Computed values

Within PBEsol, B3PAsSb (Cm) is found to have an average of the 4 shortest interatomic distances from the B site of 2.097 Å.